formula; space group; system; method; remark; defect formation enthalpy ΔHf [eV]
Hf₄ZnGaN₂; P6̄m2, no. 187; neutral Ga vacancy, 32-atom supercell, elemental reference states; HSE06; doubtful: it includes the strain energy of another functional's geometry; 3.31
Al₂SnO₅; Cmcm, no. 63; neutral O vacancy (next to 2 Al and 1 Sn), 48-atom supercell, elemental reference states; r²SCAN+rVV10; -; 4.16
Ca₂La₄As₃N₂; I4/mmm, no. 139; neutral interstitial O atom, 33-atom supercell, elemental reference states; HSE06; doubtful: it includes the strain energy of another functional's geometry; -3.07
Ag3SiTe4; Pmn21; neutral Si vacancy, 32-atom cell, from the pure elements; WC; doubtful: it includes the strain energy of another functional's geometry; 1.08
Ca5MnSe6; C2/m; neutral Se interstitial, 36-atom cell, from the pure elements; r2SCAN; -; 1.75
La₂Co₃PtAs₄; P4̄m2, no. 115; neutral Co on the La site, 30-atom supercell, elemental reference states; SOGGA; doubtful: it includes the strain energy of another functional's geometry; 5.86
Ba₂PdAuAl₄; Amm2, no. 38; neutral Au vacancy, 32-atom supercell, elemental reference states; MS0; doubtful: it includes the strain energy of another functional's geometry; 2.83
Ga₂Al₃N₄P; R3m, no. 160; neutral Al vacancy (site 2 of 3), 30-atom supercell, elemental reference states; PET-OMAD-S (machine-learned potential); -; 0.56
SrIr2B2; Fddd; neutral Sr vacancy, 30-atom cell, from the pure elements; HSE06; doubtful: it includes the strain energy of another functional's geometry; 3.58
SnGe₅Si₈; Cm, no. 8; neutral Si vacancy (site 7 of 8), 28-atom supercell, elemental reference states; PBEsol; -; 2.42
InSbTe₂; P4/mmm, no. 123; neutral Sb vacancy, 32-atom supercell, elemental reference states; optB88-vdW; doubtful: it includes the strain energy of another functional's geometry; -0.01
TiGeO₄; Cm, no. 8; neutral O vacancy (site 5 of 8), 36-atom supercell, elemental reference states; PBEsol; -; 4.92